At the DFT-r2SCAN level, Be2MgS3 (Cc, monoclinic) shows a strongest Raman line of 301 cm-1, a strongest Raman line percent of area of 34, a strongest Raman line efficiency of 52 ×10⁻⁹ per cm per sr, a total Raman efficiency of 150 ×10⁻⁹ per cm per sr and a mean electronic permittivity of 4.55.

At the DFT-r2SCAN level, sodium tetrahydroxidozincate (P21/c, monoclinic) shows a strongest Raman line of 3626 cm-1, a strongest Raman line percent of area of 22, a strongest Raman line efficiency of 61 ×10⁻⁹ per cm per sr, a total Raman efficiency of 280 ×10⁻⁹ per cm per sr and a mean electronic permittivity of 2.50.

At the DFT-r2SCAN level, Zr3Ba4O10 (I4/mmm, tetragonal) shows a strongest Raman line of 557 cm-1, a strongest Raman line percent of area of 24, a strongest Raman line efficiency of 32 ×10⁻⁹ per cm per sr, a total Raman efficiency of 130 ×10⁻⁹ per cm per sr and a mean electronic permittivity of 4.32.

At the DFT-r2SCAN level, SmBS3 (Pna21, orthorhombic) shows a strongest Raman line of 429 cm-1, a strongest Raman line percent of area of 10, a strongest Raman line efficiency of 150 ×10⁻⁹ per cm per sr, a total Raman efficiency of 1500 ×10⁻⁹ per cm per sr and a mean electronic permittivity of 6.22.